formula & symmetry & functional & calculated lowest direct energy gap at the G0W0 level including spin–orbit interaction [eV] & calculated difference between the direct and fundamental band gaps (G0W0+SOC) [eV] \\
\hline
elpasolite Cs2NaLuBr6 & - & G₀W₀@r²SCAN (with r²SCAN's spin-orbit coupling added) & 7.12 & 0.00 \\
elpasolite Rb2KScF6 & - & G₀W₀@r²SCAN (with r²SCAN's spin-orbit coupling added) & 10.96 & 0.00 \\
RbAuCl4 (rubidium tetrachloroaurate) & C2/c & G₀W₀@r²SCAN (with r²SCAN's spin-orbit coupling added) & 4.41 & 0.03 \\
RbSrCl3 & Cmcm & G₀W₀@r²SCAN (with r²SCAN's spin-orbit coupling added) & 8.52 & 0.00 \\
HB3O5 & P21/c & G₀W₀@r²SCAN & 10.51 & 0.00 \\
double perovskite cesium sodium yttrium chloride & - & G₀W₀@r²SCAN (with r²SCAN's spin-orbit coupling added) & 8.40 & 0.00 \\
MgHgO2 & P63/mmc & G₀W₀@r²SCAN (with r²SCAN's spin-orbit coupling added) & 3.82 & 0.31 \\
rocksalt quicklime & - & G₀W₀@r²SCAN & 6.90 & 0.45 \\